[r2SCAN+rVV10] Ba2HOI (space group Cmme): magnetic moment per atom = 0.00 μB/atom
[r2SCAN meta-GGA] Pb3IrSr (space group Pm-3m): magnetic moment per atom = 0.00 μB/atom
[r2SCAN+D4] LiP (space group P3_221): magnetic moment per atom = 0.00 μB/atom
[r2SCAN+rVV10] Mo4Sn3Te8Cl6 (space group P312): magnetic moment per atom = 0.00 μB/atom
[r2SCAN meta-GGA] Nb8Li3Na5O24 (space group Pm): magnetic moment per atom = 0.00 μB/atom
[r2SCAN meta-GGA] Ta2RaO6 (space group P-31m): magnetic moment per atom = 0.00 μB/atom
[r2SCAN+rVV10] Li2BaBi2 (space group I4/mmm): magnetic moment per atom = 0.00 μB/atom
[r2SCAN+rVV10] Bi4PbHg3Rb2 (space group P4mm): magnetic moment per atom = 0.00 μB/atom
[r2SCAN meta-GGA] Ir6RhOs (space group Fm-3m): magnetic moment per atom = 0.00 μB/atom
[r2SCAN meta-GGA] Ag2ZnSiO4 (space group Pc): magnetic moment per atom = 0.00 μB/atom
[r2SCAN+rVV10] Pt6Sr5K (space group P-6m2): magnetic moment per atom = 0.00 μB/atom
[r2SCAN meta-GGA] Ga5In4Cs3 (space group I-4m2): magnetic moment per atom = 0.00 μB/atom
[r2SCAN meta-GGA] tetragonal ZrSrO3: magnetic moment per atom = 0.00 μB/atom
[DFT (PBE)] Ir2YLu (space group Fm-3m): magnetic moment per atom = 0.00 μB/atom
[DFT (PBEsol)] ScTaRu2 (space group Fm-3m): magnetic moment per atom = 0.00 μB/atom
[r2SCAN meta-GGA] NiCaAsH (space group P3m1): magnetic moment per atom = 0.00 μB/atom